We ran harmonic transition-state theory on RPBE//rev-vdW-DF2 on the CH3CH2OH* → CH3CHOH* + H* step on ruthenium(0001) carrying 3.1 preadsorbed N,N'-dimethylacetamidinate (Me-amd) ligands per nm² (1.59 nm² cell, Me-amd: N,N'-dimethylacetamidinate) and found that its log10 of the backward rate constant in s⁻¹ (300 °C, per site at unit coverages) is 9.1 and its log10 of the reaction probability per collision from the gas (300 °C, if the layer doesn't block it) is -24.7.
When the gas-phase ion-pair formation e⁻ + Pd(NH2)(hfac) → Pd(hfac)⁺ + NH2⁻ + e⁻ (hfac: hexafluoroacetylacetonato) is calculated with PBE0-D3(BJ)//ωB97X-D3(BJ) (remark: not checked against measurements), the thermochemical threshold energy at 0 K is 10.18 eV.
When S trapped at a vacancy of Al in TiAl3 (I4/mmm) (the lowest of the inequivalent Al sites) is calculated with PBEsol on rescaled r2SCAN geometries (remark: not checked against measurements), the log10 of the vacancies per host atom needed to trap half of the S (100 °C) is -62.4, the log10 of the vacancies per host atom needed to trap half of the S (400 °C) is -35.0 and the log10 of the vacancies per host atom needed to trap half of the S (800 °C) is -22.2.
We ran r2SCAN+rVV10 on a gain peak (mostly the C-H stretch of CH3 bonded to N; the 2nd highest in wavenumber of 3 such) in the infrared difference spectrum (after less before, reacting groups only, field normal to the surface, 20 cm-1 line width) of the step O-H* + Hf(NMe2)4 → O-Hf(NMe2)3* + HNMe2 on MgO(111) with a bridging OH density of 13.1 nm⁻² (0.9 nm² per periodic cell) (remark: such values missed their lab check in r2SCAN+rVV10; the product may have lower forms) and found that its harmonic wavenumber is 2935 cm-1.
When an O atom (bonded to 3 Ga; 3.33 Å from the defect) at an O vacancy (charge 0; the missing O was bonded to 3 Ga; nearest metals Ga at 1.6 Å, Ga at 2.0 Å, Ga at 2.1 Å, In at 3.3 Å and Ga at 3.4 Å) in indium gallium oxide (amorphous, 1 In per 2 Ga) is calculated with DFT (r2SCAN) (remark: such values missed their lab check; a learned potential made the glass; includes a lasting rearrangement of the glass), the quadrupole coupling C_Q of ¹⁷O is 6.25 MHz and the field-gradient asymmetry η is 0.38.
When the reaction dmap* → CH3N(CH3)CH2C(CH3)O* + H* on Ni-terminated δ-Ni2Si(100) (axes b < a < c) precovered with 15.3 Si per nm² (1.05 nm² cell, dmap: 1-dimethylamino-2-propoxide) is calculated with harmonic transition-state theory on optB88-vdW//rev-vdW-DF2 (remark: the same calculation in rev-vdW-DF2 missed its lab check on clean surfaces' barriers; the surface itself rearranges; a structure isn't fully relaxed), the log10 of the backward rate constant in s⁻¹ (300 °C, per site at unit coverages) is -3.3.
We ran PBEsol on r2SCAN geometries on La_Ta in a-Ta75Si25 (site average) (remark: not checked against measurements; a learned potential made the glass; only 1 site gave a value; sites were chosen for an easy hop of the host's atom) and found that its barrier to hop into a neighbouring Ta vacancy is 0.17 eV.
We ran HSE06 on r2SCAN geometries on an In atom (bonded to 6 O at 2.07 to 2.33 Å) in amorphous In-Zn oxide (In:Zn = 2:1) (defect-free, quenched sample 6) (remark: such values missed their lab check, which had only other elements; a learned potential made the glass) and found that its quadrupole coupling C_Q of ¹¹⁵In is 181 MHz.
We ran r2SCAN on HSE06 geometries on a Ca-for-Ga substitution in wurtzite gallium nitride (net charge +1, S = 1 spin state, roughly Cs-symmetric) and found that its net spin on all the Ca atoms is 0.07 electrons, its net spin on all the Ga atoms is -0.06 electrons and its net spin on all the N atoms is 1.99 electrons.
When oxygen vacancy near the Al2SiO5/GaN(0001) interface (2.5 Å deep in amorphous Al2SiO5, from the N-face GaN(000-1) interface (no. 2), at a site with bonds to 1 Al and 1 Si) is calculated with TASK (remark: one site in one model; shallow levels aren't counted; a nearby site is lower; a lower state of another sort isn't counted; a lower structure may be missing), the stable charge with the Fermi level at the VBM of GaN is 2 e and the stable charge with the Fermi level at the CBM of GaN is 0.00 e.
We ran r2SCAN on HSE06 geometries on a Li-for-Ga substitution neighboring a Cl-for-O substitution in beta-gallium(III) oxide (C2/m) (charge +1, spin 1, on the Ga site with 4 O at a mean 1.84 Å and the O site with 3 Ga at a mean 1.91 Å, about Cs symmetry, nucleus: Ga with 4 O at 1.83 to 1.86 Å, 3.19 Å from the atom with the most spin, mean of 2 alike) and found that its quadrupole coupling eQVzz/h of ⁶⁹Ga is 17.8 MHz and its net spin on the atom (in its Voronoi cell) is -0.003 electrons.
When Ba/Ta co-substituted Pca2₁ ZrO2 (Ba on 3.12% of cation sites, Ta on 6.25% of cation sites) (unstressed, one Zr29Ta2BaO64 SQS, uniform polarization inversion, polar → tetragonal → reversed polar) is calculated with HSE06 on r2SCAN+rVV10 geometries (remark: not checked against measurements), the switching barrier is 41.6 meV per formula unit.
We ran LDA on r2SCAN+rVV10 geometries on an isolated slab with 6 metal-atom layers built from bulk P21/c Hf0.5Zr0.5O2 in the (001) orientation (Hf and Zr in alternate planes, 2×1 cell, bare, doped with 1 La for Hf and 1 F for O per 53 Å² cell, dopants in the second cation layer at the face with the lower vacuum level before doping) (remark: the same calculation in r2SCAN+rVV10 missed its lab check) and found that its segregation energy from the film's middle (negative if favorable) is -0.430 eV per La.
When the recoil ejection of O from the surface of initially bare cubic TaN(100), then modified (added O: 1.3 per nm²) (O recoil perpendicular to and away from the surface, outermost site, 1 O–Ta surface bond, cell area 0.77 nm², 0 K) is calculated with r2SCAN molecular dynamics (remark: not checked against measurements), the threshold recoil energy is 9.01 eV and the ratio of the threshold recoil energy to the frozen-atom removal energy is 1.02.
When the recoil ejection of HfF5 from the surface of amorphous HfO2 with 2 F substituted for each O at 7.5 per nm², from the bare surface (whole-group outward normal kick of HfF5 (shared ligands counted), surface bonds 2 Hf-F + 4 F-Hf, Hf depth 1.82 Å below the highest atom, 1.19 nm² cell at 0 K) is calculated with PBEsol on r2SCAN geometries (remark: not checked against measurements; a learned potential made the glass), the frozen-atom removal energy (to take neutral HfF5 far away with every atom frozen) is 13.52 eV.
We ran r2SCAN-D4/SMD//B3LYP-D4 on Si–N bond cleavage in SiF3-NHCH3 (a cluster model of SiCN) by HF together with H3O⁺ in aqueous solution (extra explicit H2O: 3, etchant: 1 mol/L, preassociated, mechanism: associative) (remark: this method missed its lab check; the change with temperature is unreliable; ωB97M-V's Si-N barriers are far below those from measured etch rates) and found that its log10 of the Eyring rate per bond in s⁻¹ (80 °C, 1 mol/L of preassociated etchant) is 2.0.
When an O atom (bonded to 3 In and 1 Zn; 3.37 Å from the defect) at interstitial H (charge -1; as H on metal; nearest metals Zn at 1.7 Å, Ga at 1.8 Å, In at 2.6 Å, Ga at 3.0 Å and Zn at 3.0 Å) in amorphous oxide with a metal composition of In:Ga:Zn = 2:1:3 is calculated with DFT (r2SCAN) (remark: not checked against measurements; a learned potential made the glass; usually not the lowest form at this charge; without the cell's charged background, about 0.2 eV higher per unit of positive charge; with the core hole its sign may differ), the initial-state O 1s binding-energy shift (relative to its element's mean in the defect-free film) is -0.29 eV and the initial-state O 1s binding-energy shift (relative to the same atom without the defect) is 0.02 eV.
When Pd on Pt's site at the 1/2⟨110⟩ 60° dislocation in Pt (Fm-3m) (Burgers vector 1/2⟨110⟩, line along ⟨110⟩, glide plane (111), one defect per 8.3 Å of line) is calculated with r2SCAN on PBEsol geometries (remark: this method missed its lab check in other metals), the binding energy to the dislocation (positive if they attract) is 0.05 eV.
We ran LC-ωPBE-D3(BJ)/SMD//B3LYP-D4 with no outer waters on the aqueous conversion of [Ce(C3H5O3)(H2O)7]²⁺ (tricapped trigonal prismatic, doublet, ligand bound by 1 alcohol OH and 1 carboxyl O, protonated at coordinated alcohol O) to [Ce(C3H5O3)(H2O)8]²⁺ (capped square antiprismatic, doublet, ligand bound by 1 carboxyl O, protonated at alcohol O) (balanced by liquid water; ligand, in any protonation state: L-lactate) (remark: not checked against measurements) and found that its standard Gibbs energy change at 25 °C is 13.4 kJ/mol.
We ran DFT (r2SCAN) on ZrO2:Lu (Pca2₁, 6.25% cation-site substitution, 1.56% of O sites vacant for charge balance) ((001)-oriented film at +2% epitaxial strain, biaxial, one Zr30Lu2O63 special quasirandom structure, uniform switching in which polar layers become spacers and vice versa) (remark: not checked against measurements) and found that its switching barrier is 11.7 meV per formula unit, its energy of the reversed state relative to the start, with the dopants left in place is 6.4 meV per formula unit and its spontaneous polarization (half the charge switched along c) is 38.2 μC/cm².
We ran DFT (r2SCAN) on an extra Ni atom in borophosphosilicate glass at a 3:2:14 ratio of B to P to Si (defect charge 0, energetically preferred site of each cell, arithmetic mean over cells) (remark: the glass is a bond-switching model) and found that its Bader charge of Ni is 0.80 e and its net spin moment is 1 μB.
When an O atom (neighbours Ga at 1.84 Å (which has 4 O), Ga at 1.90 Å (5 O), In at 2.11 Å (5 O); 2.9 Å from the defect) at an O vacancy (charge +2; the missing O was bonded to 2 Ga and 1 Zn; nearest metals Ga at 1.9 Å, Zn at 2.6 Å, Ga at 2.6 Å, Ga at 3.3 Å and Zn at 3.4 Å) in amorphous oxide with a metal composition of In:Ga:Zn = 1:3:2 is calculated with r2SCAN with a full core hole (remark: such values missed their lab check; a learned potential made the glass), the shift of the onset of the O K-edge absorption (relative to the same atom without the defect) is -0.57 eV and the shift of the centroid of the O K-edge absorption (relative to the same atom without the defect) is 0.04 eV.
When Hf-doped wurtzite Zn0.67Mg0.33O with Hf on 4.17% of cation sites and charge-compensating vacancies on 4.17% of cation sites (zero stress, single Zn28Mg16Hf2O48 SQS, homogeneous polarization switching via the nonpolar h-BN-like phase) is calculated with r2SCAN+rVV10 (remark: not checked against measurements), the switching barrier is 16.7 meV per formula unit, the energy of the reversed state relative to the start, with the dopants left in place is -0.6 meV per formula unit and the spontaneous polarization (half the charge switched along c) is 65.1 μC/cm².
When a Hf-for-Si substitution in WSi2 (tungsten disilicide) (I4/mmm) (rich limits from the elemental reference phases or the onset of spontaneous vacancy formation, neglecting secondary compound phases) is calculated with PBEsol on r2SCAN geometries (remark: not checked against measurements; may not be converged with the cell's size), the solution energy (W-rich, Hf from bulk Hf) is 1.50 eV and the solution energy (Si-rich, Hf from bulk Hf) is 2.17 eV.